First-principles data

When NiRu6Ta5 (space group Immm) is calculated with DFT-r2SCAN, the D(E) averaged from about 0.4 eV below to about 0.4 eV above EF is 0.620 states/eV per atom.

When a (110)-oriented surface of cubic caesium silver iron chloride (10.7 Å slab) is calculated with AM05 (remark: not the ground state), the ionization energy is 5.45 eV.

We ran r2SCAN+D3(BJ)+SOC on the (101) surface of Sc4Zr5 (space group I4/mmm) (8.1 Å film) and found that its work function Φ is 3.26 eV.

We ran DFT-r2SCAN on the Cd_Pd defect in AlAuPd2 (space group P4/mmm) (1/16 substitution) and found that its cell length a is 2.933 Å, its c-axis length is 7.133 Å, its mean distance between the dopant and its 13 nearest neighbours is 2.893 Å and its per-atom volume change ΔV/V0 is 1.468 %.

When a neutral Ni vacancy (site 5 of 5) in MnNi14As (space group P4/mmm) (32-atom cell, from the pure elements) is calculated with BEEF-vdW (remark: doubtful: it includes the strain energy of another functional's geometry), the E_f is 1.08 eV.

We ran r2SCAN+SOC on Y4LaP5 (space group Immm) and found that its D(E) averaged from about 0.2 eV below to about 0.2 eV above EF is 0.065 states/eV per atom.

When half-Heusler RhScTe is calculated with mBEEF, the V/N is 20.3 Å³/atom.

We ran DFT-HSE06 on Rh8Al7Sb (space group Cmmm) (middle pair) and found that its D(E) averaged from about 0.4 eV below to about 0.4 eV above EF is 0.216 states/eV per atom.